Calculated properties

Q: What does isotropic Eliashberg theory in PBEsol give for cubic MoTi2Zn [Fm-3m, #225]?
A: The superconducting temperature by isotropic Eliashberg theory is 7.7 K.

Task: estimate the isotropic Eliashberg theory in PBEsol result for LiRu2Si [Fm-3m].
Answer: superconducting temperature by isotropic Eliashberg theory 4.4 K

Task: estimate the isotropic Eliashberg theory in PBEsol result for Ir2Pt7B [P-6m2].
Answer: superconducting temperature by isotropic Eliashberg theory 0.8 K